Calculated properties

When carbon replacing nitrogen (next to 3 Ta and 3 V) in Ta2NbVN4 (P-6m2, hexagonal) (1 in 16) is calculated with r²SCAN+rVV10, the substitution energy E_sub is 1.95 eV.